Calculated properties

r2SCAN gives AuPd2Ba2 (C2/m) a PDOS(EF) of barium 5d orbitals per eV per atom of Ba of 0.29, a PDOS(EF) of palladium 4d orbitals per eV per atom of Pd of 0.13 and a PDOS(EF) of gold 5d orbitals per eV per atom of Au of 0.053.